Calculated properties

According to r²SCAN+rVV10, one Ar atom in La2Si2O7 with an amorphous structure (lowest-energy site in one cell, centered 1.57 Å from the nearest atom of the pristine glass, shortest contact Ar–O 3.03 Å) (remark: not checked against measurements; a learned potential made the glass; bonds of the glass change) has an incorporation energy E_inc (free-gas reference, negative means bound) of 0.55 eV and a zero-point energy correction to the solution energy of 0.02 eV.